Computed values

Na8Bi7SbO24 (space group R3), (0001) surface; DFT-r2SCAN; surface energy γ: 0.34 J m⁻²